Computed values

| Compound | Case | Theory | Remark | Initial-state O 1s binding-energy shift (relative to its element's mean in the defect-free film) [eV] | Initial-state O 1s binding-energy shift (relative to the same atom without the defect) [eV] |
|---|---|---|---|---|---|
| amorphous InGaZnO4 | O atom (bonded to 3 In and 1 Ga; 2.95 Å from the defect) at interstitial H (charge +1; as a hydroxyl; nearest metals Ga at 2.5 Å, Zn at 2.5 Å, Zn at 2.7 Å, Ga at 2.8 Å and Ga at 3.0 Å) | r2SCAN | not checked against measurements; a learned potential made the glass; includes a lasting rearrangement of the glass; without the cell's charged background, about 0.2 eV higher per unit of positive charge; with the core hole its sign may differ | -0.18 | 0.00 |